First-principles data

[transition-state theory on r2SCAN+rVV10] pristine (100) surface of TiN, reaction [C4H9S]* + Ru(cymene)(chd) → [C4H9S]Ru(cymene)* + chd (Ru(cymene)(chd) = (1,3-cyclohexadiene)(p-cymene)ruthenium) at a full inhibitor layer of butanethiol (bound by BuSH → C4H9S* + ½ H2; 5.6 per nm²), 1.78 nm² supercell, gas pressure 10 Pa (remark: not checked against measurements; from a constrained structure, not a true saddle; its electronic state is in doubt; the final products' energy is unknown; the reference layer relaxed to a lower form; with estimated vibrations): log10 of the net rate per site in s⁻¹ at 150 °C, ignoring competing reactions = -74.1, log10 of the net rate per site in s⁻¹ at 250 °C, ignoring competing reactions = -60.4, log10 of the net rate per site in s⁻¹ at 350 °C, ignoring competing reactions = -51.1
[transition-state theory on r2SCAN+rVV10] W(110), with half a layer of O in threefold hollows (2×1), tetrakis(dimethylamido)hafnium adsorbed on a full inhibitor layer of aniline (bound by aniline → C6H6N* + ½ H2; 3.5 per nm²), 1.70 nm² cell, gas at 10 Pa (remark: not checked against measurements; with estimated vibrations): log10 of the equilibrium site occupancy (fraction of sites) by the intact molecule at 250 °C, neglecting reactions = -9.7
[transition-state theory on HSE06-D3(BJ)//r2SCAN+rVV10] amorphous SiO2 with 4.1×10¹⁴ OH/cm², reaction O-H* + Ru(acac)2(CO)2 → O-Ru(acac)(CO)2* + Hacac (Ru(acac)2(CO)2 = bis(acetylacetonato)dicarbonylruthenium) at a full inhibitor layer of (dimethylamino)trimethylsilane (bound by SiMe3(NMe2) + H* → SiC3H9* + C2H7N; 2.8 per nm²), less one molecule per cell,, 1.45 nm² supercell, gas pressure 10 Pa (remark: not checked against measurements; from a constrained structure, not a true saddle; one patch of a glass that a learned potential made; the slab has a lower form; the top may be a constrained point on the way into the layer; with estimated vibrations): log k_b (base 10, backward reaction, s⁻¹) at 250 °C = 11.1, log10 γ (γ = reaction probability per collision) at 250 °C = -11.1
[transition-state theory on r2SCAN+rVV10] amorphous HfO2 with 6.7×10¹⁴ OH/cm², reaction [CHO2]* + Hf(NMe2)4 → NMe2* + [CHO2]Hf(NMe2)3* (Hf(NMe2)4 = tetrakis(dimethylamido)hafnium) at a full inhibitor layer of HCOOH (bound by HCOOH + OH* → CHO2* + H2O; 6.7 per nm²), 1.19 nm² supercell, gas pressure 10 Pa (remark: not checked against measurements; from a constrained structure, not a true saddle; one patch of a glass that a learned potential made; the top lies beyond the product, and no barrier on the way was located; with estimated vibrations): Arrhenius activation energy referenced to the adsorbed state at 250 °C = 0.15 eV, log10 of the prefactor of the reaction from the adsorbed state in s⁻¹ at 250 °C = 13.1, log k (base 10, k in s⁻¹) for the surface reaction from the adsorbed state at 250 °C = 11.6